1. Ba2GeBi5 in I4mm, neutral Ge-on-Bi antisite (5-fold site), 32-atom cell: PBEsol D(E) averaged from about 0.4 eV below to about 0.4 eV above E$_{F}$ 0.516 states/eV per atom
2. KAsF$_{6}$ (010) in C2/m, d$_{slab}$ = 15.4 Å: LDA (remark: doubtful: it includes the strain energy of another functional's geometry) surface energy γ 0.14 J m-2
3. HCdOF in Pmn21, (100) surface, 12.1 Å film: HSE06 surface energy γ 0.61 J m-2
4. VCl$_{3}$ in P$\bar{3}$1m, neutral Va$_\text{V}$ defect, 24 atoms/cell: r2SCAN net spin magnetic moment per cell 7 Bohr magnetons, largest atomic spin magnetic moment 1.785 Bohr magnetons
5. Nb$_{2}$WMo$_{8}$ (001) in C2/m, d$_{slab}$ = 13.6 Å: r2SCAN surface energy γ 3.33 J m-2
6. Zr$_{7}$As$_{4}$ in P$\bar{1}$: LDA D(E) averaged from about 0.4 eV below to about 0.4 eV above E$_{F}$ 0.717 states/eV per atom
7. SnPt$_{7}$Al$_{4}$ in Cm, short dopant–dopant distance: r²SCAN+SOC D(E) averaged from about 0.4 eV below to about 0.4 eV above E$_{F}$ 0.305 states/eV per atom
8. In4N2AsSb in Pmm2, Te substituting for As, 1 in 4: r²SCAN+SOC (remark: doubtful: it includes the strain energy of another functional's geometry) substitutional energy 0.23 eV
9. Ga$_{7}$N$_{3}$Sb$_{2}$As$_{2}$ in P1: r2SCAN alloy formation enthalpy from the R3 parent compounds Ga$_{7}$N$_{3}$As$_{4}$ and Ga$_{7}$N$_{3}$Sb$_{4}$ 19.42 meV/atom
10. Cu$_{7}$Al in Fm$\bar{3}$m, neutral H$_\text{i}$ defect, 32 atoms/cell: PBEsol D(E) averaged from about 0.4 eV below to about 0.4 eV above E$_{F}$ 0.288 states/eV per atom
11. AlBP$_{2}$ in Pmn2$_{1}$, Zn$_\text{Al}$ defect, substitution level 1/8: r2SCAN cell parameter a 3.414 Å, unit-cell parameter b 6.365 Å, unit-cell parameter c 5.748 Å, mean dopant–neighbour distance over the 4 closest atoms 2.309 Å, per-atom volume change ΔV/V$_{0}$ -0.927 %
12. K$_{2}$Ca$_{2}$SbBi in P4mm: r2SCAN cell parameter a 5.359 Å, unit-cell parameter c 8.348 Å
13. Mg3Y2Cu in R-3m, Ag substituting for Cu, 1 in 4: PBEsol D(E) averaged from about 0.4 eV below to about 0.4 eV above E$_{F}$ 0.963 states/eV per atom
14. YbGa (110) in Pm$\bar{3}$m, d$_{slab}$ = 12.4 Å: PBEsol work function φ 3.40 eV
15. Ni$_{2}$Si in Pmmn, neutral Si$_\text{Ni}$ defect (13-fold site), 36 atoms/cell: r2SCAN D(E) averaged from about 0.4 eV below to about 0.4 eV above E$_{F}$ 0.350 states/eV per atom
16. Ti$_{6}$Al$_{2}$O, (0001) film, ≈9-Å-thick layer with the outermost Ti substituted by Hf, indices in the ordered crystal's lattice basis: TASK D(E) averaged from about 0.2 eV below to about 0.2 eV above E$_{F}$ 0.865 states/eV per atom
17. La2Ru2GeSi in P4mm: PBEsol D(E) averaged from about 0.4 eV below to about 0.4 eV above E$_{F}$ 0.700 states/eV per atom, G$_{VRH}$ 40.03 GPa, Young's modulus (Voigt–Reuss–Hill average) 102.8 GPa, c$_{11}$ 181.0 GPa, c$_{12}$ 77.08 GPa, c$_{13}$ 40.81 GPa
18. MoPd$_{6}$Zn in P4/mmm, neutral v$_\text{Mo}$ defect, 32 atoms/cell: r2SCAN D(E) averaged from about 0.4 eV below to about 0.4 eV above E$_{F}$ 0.747 states/eV per atom
19. AgAu$_{3}$In$_{4}$Sn$_{4}$ in P$\bar{4}$3m: PBEsol (remark: doubtful) D(E) averaged from about 0.4 eV below to about 0.4 eV above E$_{F}$ 0.368 states/eV per atom
20. ZrNbRu$_{2}$ in P4/mmm, Hf$_\text{Zr}$ defect, substitution level 1/8: r2SCAN cell parameter a 3.191 Å, unit-cell parameter c 6.466 Å, mean dopant–neighbour distance over the 8 closest atoms 2.788 Å, per-atom volume change ΔV/V$_{0}$ -0.171 %
21. Ag$_{8}$In (001) in I4/mmm, d$_{slab}$ = 6.2 Å: HSE06 work function φ 4.12 eV
22. Hf$_{4}$ZnN$_{3}$ in P6$_{3}$/mmc, Co$_\text{Zn}$ defect, substitution level 1/6: BEEF-vdW D(E) averaged from about 0.4 eV below to about 0.4 eV above E$_{F}$ 0.381 states/eV per atom
23. Rb2MgCl2Br2 in I4/mmm, (001) surface, 8.4 Å film: HSE06 ⟨d$_{NN}$⟩ 2.831 Å, slab thickness between the outermost nuclei 5.345 Å, minimum atomic pair distance r$_{min}$ 2.528 Å
24. Mg4CuO5 in I4/mmm, Li substituting for Cu, 1 in 5: r2SCAN D(E) averaged from about 0.4 eV below to about 0.4 eV above E$_{F}$ 0.070 states/eV per atom, spin polarization near E$_{F}$ -86.08 %, net spin magnetic moment per cell 5 Bohr magnetons, largest atomic spin magnetic moment 0.764 Bohr magnetons